{"compound": "tetragonal BaAg2SiSe4", "space_group": "I-42m, tetragonal", "measured": "band gap = 1.83 eV (tetragonal)", "method": "HSE06", "calculated least direct gap [eV]": 1.84, "calculated band gap with spin-orbit coupling [eV]": 1.20}